Relaxed structures from a DFT study of interstitial B at the prismatic ⟨a⟩ edge dislocation in Co (P63/mmc)

They can include metastable forms and reference structures, such as a clean host or a free molecule. Learned potentials proposed many of the starting structures, and made any amorphous part.

The defect in the dipole's cell (BCo648, net moment 1071.4 μB), relaxed in RPBE with the first 418 atoms held:
649
Lattice="34.2018 0 0 1.196 26.1624 0 0 0 8.156" pbc="T T T"
Co 30.947 1.248 0.001
Co 15.282 1.448 0.001
Co 33.582 1.363 0.001
Co 2.027 1.491 0.001
Co 4.681 1.609 0.001
Co 12.645 1.569 0.001
Co 7.336 1.68 0.001
Co 10.004 1.654 0.001
Co 29.584 3.343 0.001
Co 32.184 3.433 0.001
Co 0.604 3.548 0.001
Co 16.681 3.523 0.001
Co 14.055 3.643 0.001
Co 3.256 3.677 0.001
Co 5.948 3.788 0.001
Co 8.689 3.794 0.001
Co 11.393 3.764 0.001
Co 20.625 5.539 0.001
Co 23.17 5.476 0.001
Co 25.712 5.454 0
Co 28.258 5.478 0
Co 30.814 5.542 0
Co 18.069 5.632 0.001
Co 33.387 5.639 0
Co 15.489 5.74 0.001
Co 1.791 5.756 0
Co 4.462 5.893 0
Co 12.86 5.859 0.001
Co 7.307 5.96 0.001
Co 10.089 5.976 0.001
Co 24.451 7.643 0
Co 26.961 7.641 0
Co 21.945 7.691 0.001
Co 29.471 7.686 0
Co 19.448 7.778 0.001
Co 31.973 7.774 0
Co 16.964 7.889 0.001
Co 34.456 7.896 0.001
Co 14.511 8.026 0.001
Co 2.693 8.055 0.001
Co 12.108 8.194 0.001
Co 5.075 8.252 0.001
Co 7.418 8.374 0.002
Co 9.756 8.363 0.001
Co 25.699 9.824 0
Co 28.177 9.848 0
Co 20.755 9.941 0.001
Co 23.222 9.857 0
Co 30.647 9.928 0
Co 33.101 10.05 0.001
Co 18.301 10.056 0.001
Co 1.332 10.203 0.001
Co 15.864 10.191 0.001
Co 13.442 10.341 0.001
Co 3.75 10.373 0.001
Co 6.172 10.517 0.001
Co 11.025 10.488 0.001
Co 8.597 10.565 0.001
Co 31.811 12.207 0.001
Co 17.148 12.363 0.001
Co 34.24 12.359 0.001
Co 2.466 12.515 0.001
Co 14.72 12.501 0.001
Co 4.905 12.645 0.001
Co 12.286 12.629 0.001
Co 7.365 12.718 0.001
Co 9.833 12.71 0.001
Co 32.974 14.515 0.001
Co 1.202 14.665 0.001
Co 15.973 14.668 0.001
Co 3.648 14.791 0.001
Co 13.531 14.785 0.001
Co 6.114 14.875 0.001
Co 8.594 14.902 0.001
Co 11.071 14.87 0.001
Co 34.119 16.813 0.001
Co 2.369 16.935 0.001
Co 14.794 16.94 0.001
Co 4.845 17.024 0.001
Co 12.322 17.026 0.001
Co 7.337 17.072 0.001
Co 9.833 17.072 0.001
Co 1.031 19.062 0.001
Co 3.535 19.158 0.001
Co 6.054 19.223 0.001
Co 8.577 19.248 0.001
Co 11.097 19.229 0.001
Co 13.61 19.169 0.001
Co 2.163 21.256 0.001
Co 4.732 21.344 0.001
Co 7.291 21.399 0.001
Co 9.845 21.406 0.001
Co 12.396 21.365 0.001
Co 34.966 23.315 0.001
Co 3.377 23.429 0.001
Co 5.975 23.517 0.001
Co 11.141 23.542 0.001
Co 13.726 23.47 0.001
Co 8.561 23.56 0.001
Co 33.546 25.354 0.001
Co 1.986 25.481 0.001
Co 15.089 25.548 0.001
Co 4.62 25.599 0.001
Co 12.473 25.646 0.001
Co 7.243 25.683 0.001
Co 9.857 25.705 0.001
Co 32.291 0.679 2.04
Co 0.731 0.806 2.04
Co 3.376 0.924 2.04
Co 13.939 0.867 2.04
Co 6.025 1.021 2.04
Co 8.662 1.047 2.04
Co 11.309 0.97 2.04
Co 30.901 2.732 2.04
Co 33.513 2.845 2.04
Co 15.352 2.922 2.04
Co 1.942 2.969 2.04
Co 12.724 3.042 2.04
Co 4.597 3.087 2.04
Co 10.064 3.137 2.04
Co 7.308 3.195 2.04
Co 21.884 4.802 2.04
Co 24.435 4.759 2.039
Co 26.988 4.764 2.04
Co 29.547 4.817 2.04
Co 19.329 4.884 2.04
Co 32.116 4.905 2.04
Co 0.498 5.011 2.04
Co 16.766 4.986 2.04
Co 3.113 5.12 2.04
Co 14.178 5.092 2.04
Co 5.794 5.2 2.04
Co 8.76 5.176 2.04
Co 11.54 5.184 2.04
Co 23.183 6.936 2.039
Co 25.704 6.915 2.039
Co 28.227 6.94 2.039
Co 20.671 6.998 2.04
Co 30.746 7.003 2.039
Co 18.172 7.089 2.04
Co 33.251 7.098 2.04
Co 1.523 7.213 2.04
Co 15.695 7.195 2.04
Co 3.937 7.349 2.04
Co 13.263 7.314 2.04
Co 10.896 7.438 2.04
Co 6.281 7.463 2.041
Co 8.582 7.479 2.041
Co 21.96 9.141 2.04
Co 24.448 9.093 2.039
Co 26.944 9.091 2.039
Co 29.437 9.137 2.039
Co 19.489 9.227 2.04
Co 31.914 9.225 2.04
Co 17.037 9.339 2.04
Co 34.367 9.346 2.04
Co 2.593 9.495 2.04
Co 14.605 9.47 2.04
Co 12.192 9.616 2.04
Co 5.001 9.655 2.04
Co 9.791 9.741 2.04
Co 7.399 9.761 2.041
Co 28.169 11.288 2.039
Co 30.635 11.369 2.039
Co 18.31 11.501 2.04
Co 33.081 11.494 2.04
Co 1.31 11.644 2.04
Co 15.879 11.634 2.04
Co 3.734 11.798 2.04
Co 13.454 11.774 2.04
Co 6.161 11.919 2.04
Co 11.028 11.897 2.04
Co 8.596 11.958 2.04
Co 31.818 13.644 2.04
Co 34.246 13.8 2.04
Co 14.705 13.942 2.04
Co 2.472 13.952 2.04
Co 4.911 14.076 2.04
Co 7.362 14.142 2.04
Co 9.819 14.136 2.04
Co 12.267 14.062 2.04
Co 1.183 16.109 2.04
Co 3.635 16.233 2.04
Co 13.528 16.227 2.04
Co 6.105 16.314 2.04
Co 8.584 16.34 2.04
Co 11.061 16.309 2.04
Co 2.308 18.386 2.04
Co 4.811 18.475 2.04
Co 7.321 18.523 2.04
Co 9.83 18.522 2.04
Co 12.336 18.475 2.04
Co 35.093 20.521 2.04
Co 3.465 20.619 2.04
Co 13.654 20.628 2.04
Co 6.022 20.685 2.04
Co 8.568 20.71 2.04
Co 11.11 20.689 2.04
Co 2.094 22.727 2.04
Co 4.695 22.818 2.04
Co 12.416 22.836 2.04
Co 7.276 22.873 2.04
Co 9.846 22.879 2.04
Co 34.897 24.797 2.04
Co 3.33 24.912 2.04
Co 5.953 25.005 2.04
Co 8.555 25.049 2.04
Co 11.148 25.03 2.04
Co 13.756 24.95 2.04
Co 30.947 1.248 4.079
Co 15.282 1.448 4.079
Co 33.582 1.363 4.079
Co 2.027 1.491 4.079
Co 4.681 1.609 4.079
Co 12.645 1.569 4.079
Co 7.336 1.68 4.079
Co 10.004 1.654 4.079
Co 29.584 3.343 4.079
Co 32.184 3.433 4.079
Co 0.604 3.548 4.078
Co 16.681 3.523 4.079
Co 14.055 3.643 4.079
Co 3.256 3.677 4.079
Co 5.948 3.788 4.079
Co 8.689 3.794 4.079
Co 11.393 3.764 4.079
Co 20.625 5.539 4.079
Co 23.17 5.476 4.079
Co 25.712 5.454 4.078
Co 28.258 5.478 4.078
Co 30.814 5.542 4.078
Co 18.069 5.632 4.079
Co 33.387 5.639 4.078
Co 15.489 5.74 4.079
Co 1.791 5.756 4.078
Co 4.462 5.893 4.078
Co 12.86 5.859 4.079
Co 7.307 5.96 4.079
Co 10.089 5.976 4.079
Co 24.451 7.643 4.078
Co 26.961 7.641 4.078
Co 21.945 7.691 4.079
Co 29.471 7.686 4.078
Co 19.448 7.778 4.079
Co 31.973 7.774 4.078
Co 16.964 7.889 4.079
Co 34.456 7.897 4.079
Co 14.511 8.026 4.079
Co 2.693 8.055 4.079
Co 12.108 8.194 4.079
Co 5.075 8.252 4.079
Co 7.418 8.374 4.08
Co 9.756 8.363 4.079
Co 25.699 9.824 4.078
Co 28.177 9.848 4.078
Co 20.755 9.941 4.079
Co 23.222 9.857 4.078
Co 30.647 9.928 4.078
Co 33.101 10.05 4.079
Co 18.301 10.056 4.079
Co 1.332 10.203 4.079
Co 15.864 10.191 4.079
Co 13.442 10.341 4.079
Co 3.75 10.373 4.079
Co 6.172 10.517 4.079
Co 11.025 10.488 4.079
Co 8.597 10.565 4.079
Co 31.811 12.207 4.079
Co 17.148 12.363 4.079
Co 34.24 12.359 4.079
Co 2.466 12.515 4.079
Co 14.72 12.501 4.079
Co 4.905 12.645 4.079
Co 12.286 12.629 4.079
Co 7.365 12.718 4.079
Co 9.833 12.71 4.079
Co 32.974 14.515 4.079
Co 1.202 14.665 4.079
Co 15.973 14.668 4.079
Co 3.648 14.791 4.079
Co 13.531 14.785 4.079
Co 6.114 14.875 4.079
Co 8.594 14.902 4.079
Co 11.071 14.87 4.079
Co 34.119 16.813 4.079
Co 2.369 16.935 4.079
Co 14.794 16.94 4.079
Co 4.845 17.024 4.079
Co 12.322 17.026 4.079
Co 7.337 17.072 4.079
Co 9.833 17.072 4.079
Co 1.031 19.062 4.079
Co 3.535 19.158 4.079
Co 6.054 19.223 4.079
Co 8.577 19.248 4.079
Co 11.097 19.229 4.079
Co 13.61 19.169 4.079
Co 2.163 21.256 4.079
Co 4.732 21.344 4.079
Co 7.291 21.399 4.079
Co 9.845 21.406 4.079
Co 12.396 21.365 4.079
Co 34.966 23.315 4.079
Co 3.377 23.429 4.079
Co 5.975 23.517 4.079
Co 11.141 23.542 4.079
Co 13.726 23.47 4.079
Co 8.561 23.56 4.079
Co 33.546 25.354 4.079
Co 1.986 25.481 4.079
Co 15.089 25.548 4.079
Co 4.62 25.599 4.079
Co 12.473 25.646 4.079
Co 7.243 25.683 4.079
Co 9.857 25.705 4.079
Co 32.291 0.679 6.118
Co 0.731 0.806 6.118
Co 3.376 0.924 6.118
Co 13.939 0.867 6.118
Co 6.025 1.021 6.118
Co 8.662 1.047 6.118
Co 11.309 0.97 6.118
Co 30.901 2.732 6.118
Co 33.513 2.845 6.118
Co 15.352 2.922 6.118
Co 1.942 2.969 6.118
Co 12.724 3.042 6.118
Co 4.597 3.087 6.118
Co 10.064 3.137 6.118
Co 7.308 3.195 6.118
Co 21.884 4.802 6.118
Co 24.435 4.759 6.117
Co 26.988 4.764 6.118
Co 29.547 4.817 6.118
Co 19.329 4.884 6.118
Co 32.116 4.905 6.118
Co 0.498 5.011 6.118
Co 16.766 4.986 6.118
Co 3.113 5.12 6.118
Co 14.178 5.092 6.118
Co 5.794 5.2 6.118
Co 8.76 5.176 6.118
Co 11.54 5.184 6.118
Co 23.183 6.936 6.117
Co 25.704 6.915 6.117
Co 28.227 6.94 6.117
Co 20.671 6.998 6.118
Co 30.746 7.003 6.117
Co 18.172 7.089 6.118
Co 33.251 7.098 6.118
Co 1.523 7.213 6.118
Co 15.695 7.195 6.118
Co 3.937 7.349 6.118
Co 13.263 7.314 6.118
Co 10.896 7.438 6.118
Co 6.281 7.463 6.119
Co 8.582 7.479 6.119
Co 21.96 9.141 6.118
Co 24.448 9.093 6.117
Co 26.944 9.091 6.117
Co 29.437 9.137 6.117
Co 19.489 9.227 6.118
Co 31.914 9.225 6.118
Co 17.037 9.339 6.118
Co 34.367 9.346 6.118
Co 2.593 9.495 6.118
Co 14.605 9.47 6.118
Co 12.192 9.616 6.118
Co 5.001 9.655 6.118
Co 9.791 9.741 6.118
Co 7.399 9.761 6.119
Co 28.169 11.288 6.117
Co 30.635 11.369 6.117
Co 18.31 11.501 6.118
Co 33.081 11.494 6.118
Co 1.31 11.644 6.118
Co 15.879 11.634 6.118
Co 3.734 11.798 6.118
Co 13.454 11.774 6.118
Co 6.161 11.919 6.118
Co 11.028 11.897 6.118
Co 8.596 11.958 6.118
Co 31.818 13.644 6.118
Co 34.246 13.8 6.118
Co 14.705 13.942 6.118
Co 2.472 13.952 6.118
Co 4.911 14.076 6.118
Co 7.362 14.142 6.118
Co 9.819 14.136 6.118
Co 12.267 14.062 6.118
Co 1.183 16.109 6.118
Co 3.635 16.233 6.118
Co 13.528 16.227 6.118
Co 6.105 16.314 6.118
Co 8.584 16.34 6.118
Co 11.061 16.309 6.118
Co 2.308 18.386 6.118
Co 4.811 18.475 6.118
Co 7.321 18.523 6.118
Co 9.83 18.522 6.118
Co 12.336 18.475 6.118
Co 35.093 20.521 6.118
Co 3.465 20.619 6.118
Co 13.654 20.628 6.118
Co 6.022 20.685 6.118
Co 8.568 20.71 6.118
Co 11.11 20.689 6.118
Co 2.094 22.727 6.118
Co 4.695 22.818 6.118
Co 12.416 22.836 6.118
Co 7.276 22.873 6.118
Co 9.846 22.879 6.118
Co 34.897 24.797 6.118
Co 3.33 24.912 6.118
Co 5.953 25.005 6.118
Co 8.555 25.049 6.118
Co 11.148 25.03 6.118
Co 13.756 24.95 6.118
Co 23.136 1.113 0.009
Co 25.715 1.11 0.006
Co 20.538 1.196 0.006
Co 28.33 1.179 0.004
Co 17.91 1.328 0.004
Co 21.869 3.322 0.003
Co 24.431 3.281 0.003
Co 26.996 3.292 0.002
Co 19.288 3.41 0.002
Co 29.37 12.094 0.001
Co 28.114 14.264 0.001
Co 30.545 14.368 0.004
Co 26.865 16.469 0.008
Co 29.269 16.523 0.007
Co 31.686 16.662 0.004
Co 27.952 18.777 0.045
Co 30.343 18.804 0.013
Co 32.764 18.937 0.003
Co 31.264 21.041 0.009
Co 33.805 21.151 0.003
Co 14.94 21.288 0
Co 21.519 23.141 0.012
Co 29.753 23.127 0.019
Co 32.358 23.209 0.003
Co 18.899 23.26 0.004
Co 16.308 23.374 0.001
Co 22.999 25.127 0.013
Co 25.621 25.074 0.023
Co 28.293 25.194 0.006
Co 20.332 25.306 0.007
Co 30.922 25.266 0.005
Co 17.704 25.434 0.004
Co 24.287 22.806 0.081
Co 26.381 20.95 0.321
Co 24.209 20.275 1.822
Co 24.425 0.432 2.049
Co 21.808 0.505 2.045
Co 19.188 0.625 2.045
Co 29.656 0.567 2.045
Co 16.566 0.749 2.042
Co 23.141 2.611 2.043
Co 25.714 2.594 2.045
Co 28.3 2.646 2.045
Co 20.558 2.692 2.042
Co 17.962 2.805 2.041
Co 23.214 11.299 2.034
Co 25.69 11.267 2.036
Co 20.753 11.382 2.036
Co 21.997 13.539 2.027
Co 24.452 13.465 2.028
Co 26.914 13.455 2.034
Co 29.37 13.526 2.039
Co 19.562 13.663 2.032
Co 17.133 13.803 2.038
Co 25.681 15.62 2.024
Co 23.25 15.688 2.014
Co 28.094 15.672 2.038
Co 20.83 15.822 2.02
Co 30.526 15.789 2.044
Co 18.409 15.971 2.031
Co 32.949 15.954 2.04
Co 15.975 16.108 2.038
Co 24.525 17.841 1.994
Co 26.832 17.883 2.027
Co 29.198 17.908 2.043
Co 22.14 17.954 2.003
Co 19.744 18.134 2.024
Co 31.592 18.097 2.044
Co 17.299 18.272 2.034
Co 34.032 18.257 2.041
Co 14.825 18.387 2.039
Co 29.918 20.246 2.045
Co 21.348 20.287 2.031
Co 18.75 20.418 2.033
Co 32.528 20.387 2.044
Co 16.193 20.532 2.038
Co 28.366 22.327 2.033
Co 20.188 22.523 2.04
Co 31.054 22.48 2.047
Co 17.582 22.646 2.04
Co 33.682 22.612 2.042
Co 14.994 22.754 2.04
Co 24.26 24.49 2.037
Co 29.61 24.549 2.047
Co 18.986 24.727 2.043
Co 32.253 24.673 2.044
Co 16.368 24.847 2.041
Co 27.038 0.474 2.053
Co 22.811 22.41 2.06
Co 25.612 22.425 2.133
Co 26.977 24.467 2.082
Co 21.614 24.604 2.055
Co 26.987 20.285 2.546
Co 24.489 16.429 4.037
Co 23.386 18.738 3.959
Co 22.634 20.975 4.043
Co 23.138 1.119 4.086
Co 25.716 1.092 4.086
Co 28.316 1.147 4.084
Co 20.53 1.215 4.086
Co 17.908 1.33 4.082
Co 21.869 3.326 4.082
Co 24.433 3.28 4.081
Co 26.996 3.284 4.081
Co 19.286 3.414 4.081
Co 24.465 12.032 4.071
Co 26.921 12.024 4.075
Co 22.017 12.104 4.071
Co 29.372 12.088 4.078
Co 19.579 12.224 4.075
Co 25.688 14.212 4.068
Co 23.255 14.27 4.059
Co 28.119 14.251 4.076
Co 20.83 14.391 4.066
Co 30.55 14.359 4.081
Co 18.404 14.53 4.072
Co 26.883 16.417 4.066
Co 29.288 16.497 4.093
Co 22.088 16.551 4.056
Co 19.672 16.693 4.064
Co 31.693 16.657 4.082
Co 17.242 16.825 4.073
Co 28.024 18.646 4.108
Co 25.705 18.677 4.142
Co 21.001 18.844 4.058
Co 30.359 18.791 4.082
Co 32.771 18.937 4.083
Co 18.569 18.969 4.069
Co 16.099 19.079 4.075
Co 25.194 20.937 4.107
Co 28.729 20.915 4.124
Co 31.247 21.033 4.082
Co 20.044 21.078 4.066
Co 17.489 21.187 4.074
Co 33.803 21.151 4.08
Co 14.942 21.288 4.078
Co 26.964 22.769 4.147
Co 24.153 23.046 4.121
Co 21.514 23.139 4.095
Co 29.72 23.087 4.078
Co 32.354 23.203 4.082
Co 18.905 23.258 4.081
Co 16.31 23.373 4.079
Co 25.618 25.059 4.088
Co 28.24 25.093 4.096
Co 22.966 25.194 4.097
Co 30.908 25.244 4.083
Co 20.327 25.311 4.087
Co 17.704 25.433 4.081
Co 27.09 20.22 5.995
Co 24.422 0.415 6.126
Co 21.821 0.487 6.132
Co 27.026 0.46 6.117
Co 19.193 0.621 6.123
Co 29.656 0.569 6.118
Co 16.567 0.749 6.12
Co 23.142 2.605 6.122
Co 25.712 2.588 6.12
Co 28.297 2.642 6.117
Co 20.562 2.687 6.122
Co 17.964 2.804 6.12
Co 23.214 11.296 6.113
Co 25.69 11.264 6.114
Co 20.752 11.38 6.114
Co 26.916 13.448 6.113
Co 21.994 13.532 6.106
Co 24.45 13.456 6.107
Co 29.373 13.521 6.119
Co 19.561 13.663 6.109
Co 17.133 13.803 6.116
Co 25.681 15.604 6.102
Co 23.243 15.668 6.094
Co 28.1 15.656 6.119
Co 20.828 15.826 6.097
Co 30.529 15.789 6.126
Co 18.408 15.971 6.108
Co 32.951 15.953 6.12
Co 15.975 16.108 6.115
Co 24.488 17.758 6.075
Co 26.861 17.797 6.126
Co 22.154 17.985 6.068
Co 19.745 18.135 6.1
Co 31.595 18.098 6.123
Co 17.298 18.271 6.11
Co 34.034 18.256 6.12
Co 14.825 18.387 6.116
Co 23.942 20.085 6.05
Co 29.954 20.234 6.128
Co 21.313 20.296 6.08
Co 18.739 20.42 6.109
Co 32.535 20.39 6.122
Co 16.191 20.533 6.115
Co 22.838 22.388 6.129
Co 28.41 22.366 6.134
Co 20.183 22.527 6.123
Co 31.062 22.482 6.12
Co 17.58 22.648 6.117
Co 33.684 22.614 6.119
Co 14.994 22.754 6.117
Co 26.932 24.422 6.099
Co 21.623 24.592 6.124
Co 29.617 24.555 6.125
Co 18.985 24.728 6.122
Co 32.256 24.675 6.12
Co 16.367 24.848 6.119
Co 29.2 17.92 6.156
Co 25.565 22.171 6.243
Co 24.295 24.433 6.172
B 24.502 20.665 7.889
Co 25.611 18.776 8.007
Co 22.017 12.103 8.15
Co 25.688 14.223 8.145
Co 23.254 14.271 8.141
Co 20.827 14.387 8.142
Co 24.478 16.432 8.135
Co 22.076 16.55 8.119
Co 19.665 16.689 8.143
Co 23.326 18.698 8.133
Co 20.97 18.844 8.133
Co 18.555 18.968 8.146
Co 22.513 20.961 8.131
Co 28.746 20.967 8.119
Co 20.018 21.076 8.149
Co 24.466 12.035 8.15
Co 26.921 12.028 8.154
Co 19.579 12.223 8.153
Co 18.402 14.528 8.15
Co 17.238 16.823 8.151
Co 16.095 19.079 8.153
Co 17.479 21.188 8.154
Co 27.115 23.106 8.151
